DFT results

crystal & symmetry & functional & result \\
\hline
AgTeF5 & Pnma & r²SCAN+rVV10 & calculated minimum direct band gap with spin-orbit coupling 3.63 eV \\
ordered Sr$_{0.75}$Ca$_{0.25}$ & P4/mmm & r²SCAN & cell volume per atom 53.2 Å3/atom \\
stillwellite-(Ce) (CeSiBO$_5$) & - & HSE & calculated band gap 4.69 eV \\
CaGaGeZn$_{2}$ & Imm2 & r²SCAN & size of the Ga NMR quadrupolar coupling C$_{Q}$ 17.9 MHz; highest Ga NQR frequency 10.2 MHz; principal EFG component V$_{zz}$ at the Ge site 2.72 ×10²¹ V/m²; germanium electric field gradient (EFG) asymmetry parameter 0.15; size of the Ge NMR quadrupolar coupling C$_{Q}$ 12.9 MHz; highest Ge NQR frequency 2.15 MHz \\
Sr2Cu2GaAlO7 & Ima2 & r²SCAN & electron band mass 4.00 m_0 \\
Br$_{2}$Sr & Pnma & HSE & calculated min. direct gap 5.69 eV; calculated band gap in the presence of spin-orbit coupling 5.62 eV \\
HfIr7 & Fm-3m & r²SCAN & nearest-neighbour bond length d(Hf–Ir) 2.75 Å; nearest-neighbour Ir–Ir distance 2.75 Å \\
CdRb$_{2}$S$_{4}$Th & P2/m & r²SCAN+rVV10 & m*$_{DOS}$ (electrons) 0.99 m_0; effective density of states at the conduction band edge at 300 K 2.5e+19 cm^-3; spacing of the two lowest CBs 0.21 eV; hole effective mass m$_{h}$* 1.1 m_0; m*$_{DOS}$,h 1.6 m_0; 300 K effective density of valence-band states N$_{V}$ 5.1e+19 cm^-3 \\